formula; space group; system; method; barium–oxygen distance for the 6 closest oxygen neighbors [angstrom]; force constant k of the Ba–O stretch (6 nearest O atoms) [eV/Å²]
MgO; Fm-3m; Ba on Mg's site, neutral; HSE06; 2.33; 9.3